Simulation summary

1. UFe2P2 [I4/mmm], Mn substituting for Fe, 1 in 10: PET-OMat-S (machine-learned potential) substitution energy -0.06 eV
2. ilmenite-type zinc metastannate [R-3], zinc-site arsenic, 1/8 substitution: r2SCAN substitution energy 3.93 eV
3. La-Zn-Ga compound LaZn5Ga2 [Immm], gallium-site aluminum, 1/8 substitution: HSE06 substitution energy 0.28 eV
4. sodium lead cadmium chloride (Na2PbCdCl6) [R3], sodium-site magnesium (site 1 of 2), 1/8 substitution: LDA (remark: doubtful: it includes the strain energy of another functional's geometry) substitution energy 1.17 eV
5. CuAsSe [Pnma], arsenic-site silicon, 1/8 substitution: r2SCAN+SOC (remark: doubtful: it includes the strain energy of another functional's geometry) substitution energy -0.13 eV
6. MnNi3Zn2 [P4/mmm], Al substituting for Zn, 1 in 8: PBEsol substitution energy -0.85 eV
7. cubic inverse perovskite Ca3GeO, calcium-site scandium, 1/24 substitution: MS-PBEl (remark: doubtful: it includes the strain energy of another functional's geometry) substitution energy 0.59 eV
8. chalcopyrite zinc germanium arsenide, germanium-site boron, 1/8 substitution: PBEsol substitution energy 0.99 eV
9. Fr3Bi [Fm-3m], Ge substituting for Bi, 1 in 8: PBEsol substitution energy 2.15 eV
10. titanium indium oxide (Ti9In3O2) [P-3m1], titanium-site zirconium (13-fold site), 1/18 substitution: mBEEF (remark: doubtful: it includes the strain energy of another functional's geometry) substitution energy 0.10 eV
11. Sc8C3Se3O [R-3m], carbon-site boron, 1/6 substitution: PET-OMAD-S (machine-learned potential) substitution energy 1.13 eV
12. Au-In-Sn compound Au7In6Sn2 [R3], indium-site zinc (11-fold site), 1/12 substitution: MACE-MPA-0 (machine-learned potential) substitution energy 0.03 eV
13. A15 triniobium aluminide [Pm-3n], aluminum-site magnesium, 1/16 substitution: SevenNet-0 (machine-learned potential) substitution energy 2.00 eV
14. Mg-Rh-Ag compound Mg3RhAg2 [P4/mmm], magnesium-site gold (13-fold site), 1/12 substitution: HSE06 substitution energy 0.88 eV
15. HfTi2VO8 [Cm], N substituting for O (site 2 of 8), 1 in 32: r2SCAN+D3(BJ)-ATM (remark: doubtful: it includes the strain energy of another functional's geometry) substitution energy 4.32 eV
16. zirconium aluminum antimonide (Zr5Al2Sb) [Fmmm], antimony-site lead, 1/4 substitution: optPBE-vdW (remark: doubtful: it includes the strain energy of another functional's geometry) substitution energy 1.37 eV
17. V7Cr [I4/mmm], Ni substituting for Cr, 1 in 4: HSE06 substitution energy -1.78 eV
18. GaAlBi2 [R3m], Sb substituting for Bi (next to 3 Al and 1 Ga), 1 in 14: PBEsol substitution energy -0.40 eV
19. MgO2 [Pa-3], Ba substituting for Mg, 1 in 16: optB88-vdW (remark: doubtful: it includes the strain energy of another functional's geometry) substitution energy 1.79 eV
20. TiTaNb2Co8 [P3m1], Pt substituting for Co (site 4 of 4), 1 in 24: SevenNet-l3i5 (machine-learned potential) substitution energy -0.51 eV
21. tantalum palladium telluride (Ta2Pd9Te) [P4/mmm], tantalum-site vanadium, 1/4 substitution: MACE-MPA-0 (machine-learned potential) substitution energy 0.58 eV
22. MgHf2Ni9 [P4/mmm], W substituting for Hf, 1 in 8: r2SCAN (remark: doubtful) substitution energy 1.42 eV
23. YGa2Sb [P4/mmm], Al substituting for Sb, 1 in 8: r2SCAN+SOC substitution energy 0.09 eV
24. yttrium silver nickel germanide (Y2AgNi3Ge4) [C222], yttrium-site hafnium, 1/6 substitution: LDA (remark: doubtful: it includes the strain energy of another functional's geometry) substitution energy 1.56 eV